According to PBEsol, with HSE06's band energies, chalcopyrite BeGeAs2 (carriers: holes) has a hole mobility along the highest-mobility axis (full matrix elements) of 810 cm²/Vs, a μh ⊥ c (tetragonal, trigonal or hexagonal) of 810 cm²/Vs, a mobility of holes in the c direction for tetragonal, trigonal or hexagonal symmetry of 660 cm²/Vs, a product of the hole mobility and the 3/2 power of the relative DOS effective mass of 200 cm²/Vs, a hole momentum relaxation time of 150 fs and a magnitude of the Seebeck coefficient at a hole concentration of 10¹⁸ cm⁻³ in that model of 360 μV/K.